Simulation summary

## Ba3LaAg4 (P4/mmm)
MACE-MPA-0 (machine-learned potential) results
ΔHf: -0.25 eV/atom

## Ca2Hg2Zn3S7 (Cm, #8)
hybrid DFT (HSE06) results
ΔHf: -1.01 eV/atom

## Ag3Cu (P4/mmm, #123)
hybrid DFT (HSE06) results
remark: doubtful: it includes the strain energy of another functional's geometry
ΔHf: 0.04 eV/atom

## Sr2Mg2ZnCu3Si4 (Cm, #8)
AM05 results
remark: doubtful: it includes the strain energy of another functional's geometry
ΔHf: -0.29 eV/atom